With r2SCAN+rVV10, we obtain for the band of the Si-O stretch of OH bonded to Si (one mode per cell) at the reacting site after the step O-MoCl4* + H2S → O-MoCl3(SH)* + HCl (earlier: MoCl5 binds at O-H and loses Cl as HCl) on (101)-oriented alpha-cristobalite SiO2 with 4.9 Q3 Si-OH surface sites per nm² (cell area 1.6 nm²) (remark: such values missed their lab check in r2SCAN+rVV10; the product may have lower forms) a harmonic vibrational frequency of 905 cm⁻¹ and an ω_harm (D in place of H) of 919 cm⁻¹.